Calculated properties

Crystal & Space group & Case & Theory & Result \\
\hline
Mg3MnO4(021) & Cmmm, No. 65 & on: cation & r²SCAN+U & H2O adsorption energy at a metal or metalloid cation site -0.66 eV; NH3 adsorption energy at a metal or metalloid cation site -0.63 eV; E_ads(H2O) − E_ads(NH3) on a metal or metalloid ion -0.03 eV \\
Sr8MnHf7N16 & C2/m, No. 12 & - & r²SCANh & volumetric mass density 8.25 g/cm3; energy relative to competing phases 63 meV atom⁻¹ \\